Computed values

Within DFT-PBEsol, Cd substituting for Zn in BBr2KO3Zn2 in No. 155 (1 in every 14 substituted) is found to have a substitution energy E_sub of 0.8 eV.
Zr substituting for W in ZnWO4 in P2/c (1 in 8) was studied in DFT-PBEsol, where its substitution energy E_sub equals 1.4 eV.
A nanosheet of Br2ClIn in No. 1 (2-layer stack) was studied in HSE06+D3, where its ⟨dNN⟩ equals 2.612 Å, its z_max − z_min of the atomic positions equals 9.676 Å and its mean interlayer distance equals 6.510 Å.
Within DFT-HSE06, a neutral Pt antisite on the Si site in PtSiTi in No. 186 (simulation box of 36 atoms) is found to have an average DOS within approximately ±0.4 eV of the Fermi level of 0.281 states/eV per atom.
Within optB88-vdW, Ba2Ge4IrPt3 in No. 115 is found to have an average DOS within approximately ±0.4 eV of the Fermi level of 0.555 states/eV per atom.
Within DFT-PBEsol, Sc5Ru4Pt in P4/mmm is found to have a heat of formation of -0.7 eV atom⁻¹.
CsS2Sm in No. 166 was studied in DFT-r2SCAN, where its total magnetic moment per atom equals 1.2 μ_B/atom.
Na substituting for Ba (10-fold site) in Ba3O5Si in No. 140 (1 in every 12 substituted) was studied in DFT-PBEsol, where its theoretical largest gap near EF equals 3.885 eV and its theoretical gap between the highest occupied and lowest unoccupied levels equals 0.000 eV.
Ag8In3(110) surface in No. 12 (slab thickness = 11.2 Å) was studied in DFT-HSE06, where its theoretical band gap equals 0.0 eV.
A neutral O vacancy (site 4 of 4) in Mn3TeO8 in P2 (24-atom cell, from the pure elements) was studied in DFT-PBEsol, where its energy of formation equals 2.9 eV.
In2Se7TeZn5 in No. 8 was studied in DFT-HSE06, where its volume equals 26 Å^3/atom.
Within PET-OMat-S (machine-learned potential), Al3Cu4Ir3 in No. 10 is found to have a heat of formation of -0.3 eV atom⁻¹.
CCoZr(10-10) surface in No. 189 (slab thickness = 10.3 Å) was studied in DFT-HSE06 (remark: doubtful: the cells may be in different spin or electronic states, so their differences needn't come from the stated change), where its total magnetic moment per atom equals 0.3 μ_B/atom.
Within DFT-r2SCAN, the (100) surface of UCuPO in P4/nmm (3.7 Å film) is found to have a total magnetic moment per atom of 0.5 μ_B/atom.
Within DFT-HSE06, Zn substituting for In (site 1 of 3) in YSc2In3N6 in Pmm2 (1 in 6) (remark: doubtful: it includes the strain energy of another functional's geometry) is found to have a substitution energy E_sub of 1.6 eV.
Within r²SCAN+D3(BJ), a neutral vacant Cu site in CuNb2Zn3 in No. 194 (36-atom supercell, elemental reference states) is found to have an energy of formation of 2.0 eV.
Sb substituting for Te (site 1 of 3) in Mo2S5Te3V2 in No. 156 (1 in every 9 substituted) was studied in DFT-r2SCAN, where its average DOS within approximately ±0.4 eV of the Fermi level equals 0.344 states/eV per atom, its spin polarization near EF equals -7.54 %, its M_tot per cell equals 5.976 μB and its max. atomic spin moment ms equals 1.125 μB.
The (100) surface of Ni2ZrGe2 in P4/nmm (3.8 Å film) was studied in DFT-HSE06 (remark: doubtful: it includes the strain energy of another functional's geometry), where its surface energy equals 1.5 J/m^2.
Within DFT-HSE06, tetragonal FeSi2(001) surface (slab thickness = 5.1 Å) (remark: doubtful: it includes the strain energy of another functional's geometry) is found to have a surface energy of 2.5 J/m^2.
NaORb(100) surface in No. 129 (slab thickness = 6.1 Å) was studied in DFT-PBEsol, where its CBM depth below vacuum equals 1.5 eV.
Within MACE-MPA-0 (machine-learned potential), K2SeSO8 in P1 is found to have a heat of formation of -1.4 eV atom⁻¹.
A (110)-oriented film of BiGaSn (slab thickness of about 12 Å) was studied in DFT-PBEsol, where its work function Φ equals 4.1 eV.
A nanosheet of ordered W0.5Mo0.5S2 was studied in DFT-PBEsol, where its CBM depth below vacuum equals 4.0 eV.
The (101) surface of Mg2Zr2Zn in I4/mmm (9.3 Å film) was studied in DFT-PBEsol, where its average DOS within approximately ±0.2 eV of the Fermi level equals 0.960 states/eV per atom.
Within DFT-HSE06, Ti substituting for Hf in CrHfCN in P4/mmm (1 in 8) is found to have an average DOS within approximately ±0.4 eV of the Fermi level of 0.035 states/eV per atom, a M_tot per cell of 0.000 μB and a max. atomic spin moment ms of 2.597 μB.
Within DFT-r2SCAN, AsLa8S3Te4 in No. 166 is found to have a lattice parameter along the a axis of 8.708 Å and a c-axis lattice parameter of 22.14 Å.
The (11-20) surface of BaGaGeH in P3m1 (6.5 Å film) was studied in r²SCAN+D3(BJ), where its CBM depth below vacuum equals 3.6 eV.
Within TM, Ta2Nb2As7P in P1 (remark: doubtful: it includes the strain energy of another functional's geometry) is found to have a heat of formation of -0.6 eV atom⁻¹.
Within DFT-HSE06, As substituting for N (next to 2 Ga and 4 Sc) in Sc2InGaN4 in Pmmm (1 in 16) is found to have a theoretical largest gap near EF of 0.334 eV and a theoretical gap between the highest occupied and lowest unoccupied levels of 0.334 eV.
Within DFT-PBEsol, a neutral C interstitial in Hf6CN in P-31c (32-atom cell, from the pure elements) is found to have an energy of formation of -1.6 eV.
Sn substituting for Sb (site 3 of 6) in Ga2InSb3 in No. 156 (1 in every 18 substituted) was studied in DFT (LDA), where its theoretical gap between the highest occupied and lowest unoccupied levels equals 0.000 eV.
Within DFT-r2SCAN, P substituting for Te (site 1 of 2) in ordered CdSe0.6Te0.4 in No. 8 (1 in every 6 substituted) is found to have a substitution energy E_sub of 1.6 eV.